Computed values

ordered Mg$_{0.5}$Zn$_{0.5}$S$_{0.25}$Se$_{0.5}$Te$_{0.25}$ (Fmm2), 1 + 1 superlattice | DFT-PBE | ΔE$_{f}$: -0.90 eV/atom